First-principles data

r2SCAN ΔSCF on r2SCAN+rVV10 geometries run on amorphous Al2O3 with 7.2 OH groups/nm², C atom (in C12H31MoN4; bonded to 3 H and N; C-N 1.46 Å; one of 3 alike) of reacted Mo(NtBu)2(NMe2)2 (turned into C12H31MoN4 (with H from the slab, on O)), adsorbate coverage of 0.45 per nm² (remark: its lab check passed, but had no case like this; one small patch, and a learned potential made the glass; the surface is metastable, as it has a lower form; other products may be lower) finished: EB(C 1s) (adsorbate-free surface E_vac = 0, calibrated to one experimental line) = 290.60 eV
r2SCAN ΔSCF on r2SCAN+rVV10 geometries run on Mo(110), with half a layer of O in threefold hollows (2×1), C atom (bonded to 3 H and N; one of 8 alike) of intact adsorbed Ti(NMe2)4, coverage 0.89 per nm² (remark: its lab check passed, but had no case like this; at best metastable, as a reacted form is lower) finished: BE(C 1s) relative to the Fermi edge with single-line experimental calibration = 285.08 eV